Task: estimate the HSE06 result for interstitial H near the interface of SiO2 on the polar faces of 4H-SiC (4.6 Å into the 4H-SiC from interface 1, the Si face, (0001), of 4H-SiC against SiO2, bonded to 1 C + 1 Si at charge +1, bonded to 3 Si at charge -1) (remark: one site in one model; its depth differs with its charge; this method missed its lab check).
Answer: +1/-1 trap level above the valence band edge of 4H-SiC 1.76 eV, E_C − E(+1/-1) for 4H-SiC 1.37 eV, ε(+1/-1) − E_VBM, a-SiO2 3.87 eV and energy from the +1/-1 transition level up to the amorphous SiO2 CBM 3.60 eV